gaseous AlH2(tBu)⁻, doublet, anion of: (tert-butyl)dihydridoaluminium by ωB97X-D3(BJ) → Hirshfeld charge on the Al atom -0.07 e, Hirshfeld charge on each lone H on the central Al -0.24 e, Hirshfeld charge on the tert-butyl ligand -0.45 e, Hirshfeld spin population on the Al atom 0.79, Hirshfeld spin population on each lone H on the central Al 0.04, Hirshfeld spin population on the tert-butyl ligand 0.13
the reaction Co(CH3CH(CH2)CH3)Cl* → Co(CH3C(CH2)CH3)Cl* + H* on Al/Co-terminated CoAl(110) by optB88-vdW//rev-vdW-DF2 (remark: this method puts whole depositions too far uphill; the program warned about an electronic state) → reaction energy (each species adsorbed separately) -0.71 eV
subsurface interstitial H under the Ni-terminated δ-Ni2Si(100) surface, axes b < a < c, 1.9 H atoms/nm², most stable site 2.15 to 4.3 Å deep by rev-vdW-DF2 (remark: this method missed its lab check on pure metals; the clean slab may be magnetic) → absorption energy (H taken from gaseous ½ H2, negative if exothermic) 0.85 eV
gas-phase dissociation tBuF⁺ → tBu + F⁺, parent molecule: tert-butyl fluoride by ωB97M-V//ωB97X-D3(BJ) (remark: not checked against measurements) → dissociation energy at 0 K 12.03 eV